{"formula": "clean a-HfO2 slab", "case": "surface Hf atom (bonded to 5 O, and to O of the adsorbate; 1.7 Å below the adsorbate-free surface's top heavy atom) beside intact adsorbed MeOH, coverage 0.84 per nm²", "xc": "r²SCAN+rVV10", "remark": "one small patch, and a learned potential made the glass; at best metastable, as a reacted form is lower", "shortest Hf-O bond distance [Å]": 2.01, "longest Hf–O bond [Å]": 2.22, "length of the Hf-O bond to the adsorbed species [Å]": 2.20}